Simulation summary

Within r2SCAN-D4//PBE0-D3(BJ), the gas-phase reaction MoO2F2 → MoO2F + F is found to have a reaction enthalpy at 298 K of 563.9 kJ/mol.

Within r2SCAN on r2SCAN+rVV10 geometries, a C atom (bonded to 3 H and O) of intact adsorbed SiMe3(OMe) on amorphous Al2O3 with 7.2 OH per nm² (coverage 0.90 per nm²) (remark: one small patch, and a learned potential made the glass; the surface is metastable, as it has a lower form) is found to have a Bader charge of C (ground state) of 0.34 e, a Bader charge of C (with the core hole, counting its charge) of -0.62 e and an adsorbate's gain of Bader electrons with the core hole (which overstates the charge transfer) of 0.09.

Within transition-state theory on HSE06-D3(BJ)//r2SCAN+rVV10, the reaction N-H* + SiPh(OMe)3 → N-SiPh(OMe)2* + MeOH (SiPh(OMe)3 = trimethoxy(phenyl)silane) on amorphous Si3N4 with 4.3 NH2 and 4.3 NH per nm² (1.16 nm² cell, gas at 10 Pa) (remark: r2SCAN+rVV10 missed its lab check on sticking probabilities; its edge-sharing tetrahedra may be unusually reactive; one patch of a glass that a learned potential made; the slab has a lower form) is found to have a log10 of the reverse rate constant in s⁻¹ (250 °C) of 2.9 and a log10 of the reaction probability per collision (250 °C) of -9.6.

The ligand transfer O* + NbF5 → O-NbF4* + F*, which hands F to a top Hf atom (originally bonded to 5 O) on amorphous HfO2 at zero adsorbate coverage (surface unit cell of 1.19 nm²) was studied in HSE06-D3(BJ)//r2SCAN+rVV10 (remark: not checked against measurements; a higher saddle may lie on the way; one patch of a glass that a learned potential made), where its transition-state energy (relative to the separated reactants) equals -3.19 eV and its reverse barrier equals 0.24 eV.